{"compound": "CaTa2O6", "space_group": "P-31m", "method": "DFT-r2SCAN", "ε_∞": 3.97, "lowest optical phonon frequency at Γ [cm^-1]": -30, "max. Gamma-point phonon frequency (incl. LO/TO splitting) [cm^-1]": 760}
{"compound": "hexagonal YScTi", "space_group": "P6_3/mmc, no. 194", "method": "DFT-r2SCAN", "largest local moment [μB]": 1.56, "μ_0M_s [T]": 0.00, "modulus of the electron spin polarization P(E_F) [%]": 0.00, "magnetic energy difference ΔE = E_other − E_FM (lowest-energy other order) [meV per magnetic atom]": -16}
{"compound": "cubic ordered Mg0.75Zn0.25S", "space_group": "P-43m, no. 215", "system": "temperature: 300", "method": "DFT-r2SCAN", "c-axis phonon thermal conductivity κ_ph at T = 300 K (Boltzmann transport equation, r²SCAN meta-GGA) [W m-1 K-1]": 17.63}
{"compound": "trigonal HfBeBC", "space_group": "P-3m1, no. 164", "method": "DFT-r2SCAN", "ρ_ph(300 K) along the best-conducting direction (r2SCAN) [μΩ·cm]": 25.97, "resistivity anisotropy ρ_max/ρ_min (r2SCAN)": 1.15, "ρ_ph(77 K) from Ziman's formula with r2SCAN [μΩ·cm]": 2.23, "temperature coefficient of resistivity (TCR) due to electron-phonon scattering at 300 K [% per K]": 0.510, "Drude momentum relaxation time at T = 300 K calculated with r²SCAN [fs]": 11.4, "r2SCAN plasma frequency [eV]": 3.98}
{"compound": "monoclinic MoGeAs", "space_group": "C2/m, no. 12", "method": "DFT-HSE06", "phonon mean free path at 50% cumulative lattice thermal conductivity at 300 K (BTE, HSE06) [nm]": 55.7, "proportion of heat-carrying phonon scattering due to 4-phonon interactions at 300 K (Peierls-Boltzmann equation, HSE06 hybrid functional) [%]": 3.1, "relative increase in HSE06 κ_ph at T = 300 K with all elements monoisotopic [%]": 6.1}
{"compound": "rhombohedral PbSn3O8", "space_group": "R-3, no. 148", "method": "G0W0 with spin-orbit coupling", "calculated VBM–CBM gap [eV]": 1.72}
{"compound": "LiTaW2ON4", "space_group": "P-6c2", "method": "DFT-HSE06", "calculated direct band gap [eV]": 1.13}
{"compound": "KCaHF2", "space_group": "Pnma", "method": "DFT-HSE06", "calculated VBM–CBM gap [eV]": 6.18}
{"compound": "monoclinic Sr5Ca4MgTe10", "space_group": "P2/m, no. 10", "method": "DFT-r2SCAN", "magnetization M [μB per atom]": 0.00}
{"compound": "trigonal HgMn2S3", "space_group": "P3m1, no. 156", "method": "DFT-r2SCAN", "magnetization M [μB per atom]": 0.00}
{"compound": "tetragonal Os3Al2Ge3", "space_group": "P-4n2, no. 118", "system": "(111) slab", "method": "DFT-r2SCAN", "specific surface energy [J m⁻²]": 2.17}
{"compound": "SrCaTa2Nb2O12", "space_group": "P2/c", "method": "r2SCANh", "volume per atom [Å3/atom]": 12.9}